Computed values

ferroelectric orthorhombic HfO2, La_Hf-N_O associate, charge 0, at a 4-fold site of O, C1 symmetry / HSE06 at r2SCAN's lattice (remark: the structure may be metastable in r2SCAN) / bond length N-O (at the defect): 1.504 Å